Calculated properties

r²SCAN predicts that neutral Al on the Cd site (Al(Cd)) in Al₆Cd₄O₁₂Te [I4̄3m] (calculated in a cell of 46 atoms) has a mean outward NN displacement Δr around the defect of -0.258 Å and a maximum host-atom displacement of 0.373 Å.